transition-state theory on PBEsol with r2SCAN+rVV10's prefactor predicts that a single Pb adatom on the Cu(100) surface (remark: the same calculation in r2SCAN+rVV10 missed its lab check on barriers) has a rate per path of hopping in the easiest direction (25 °C) of 790000 s⁻¹, a rate per path of hopping in the easiest direction (100 °C) of 1.4e+07 s⁻¹, a rate per path of hopping in the easiest direction (250 °C) of 3.9e+08 s⁻¹ and a rate per path of hopping in the easiest direction (400 °C) of 2.4e+09 s⁻¹.
transition-state theory on PBEsol with r2SCAN+rVV10's prefactor predicts that a single W atom adsorbed on Ta(110) with 1/4 of the top-layer Ta atoms replaced by W (remark: not checked against measurements; the added element's arrangement is assumed) has a rate per path of hopping in the easiest direction (25 °C) of 2.2e-12 s⁻¹, a rate per path of hopping in the easiest direction (100 °C) of 1.5e-07 s⁻¹, a rate per path of hopping in the easiest direction (250 °C) of 0.048 s⁻¹ and a rate per path of hopping in the easiest direction (400 °C) of 54 s⁻¹.
transition-state theory on RPBE with rev-vdW-DF2's prefactor gives a single Sn adatom on θ-TaN(0001) carrying a complete NH layer on the next N sites (remark: the same calculation in r2SCAN+rVV10 missed its lab check on barriers; an idealized termination) a rate per path of hopping in the easiest direction (25 °C) of 1.2e+06 s⁻¹, a rate per path of hopping in the easiest direction (100 °C) of 2.5e+07 s⁻¹, a rate per path of hopping in the easiest direction (250 °C) of 7.5e+08 s⁻¹ and a rate per path of hopping in the easiest direction (400 °C) of 5e+09 s⁻¹.